Calculated properties

When a neutral oxygen vacancy (VO) in phenakite-type Be2GeO4 is calculated with r²SCAN, the M_tot(with vacancy) − M_tot(pristine) is 0.00 μ_B.
When a neutral iodine vacancy (VI) in tetragonal CsAuI3 perovskite is calculated with r2SCAN+rVV10, the M_tot(with vacancy) − M_tot(pristine) is 1 μ_B.